{"compound": "monoclinic HfZrGe2O8", "space_group": "Cm", "method": "r2SCAN", "remark": "without LO-TO splitting", "ω_max(Γ) [1/cm]": 797}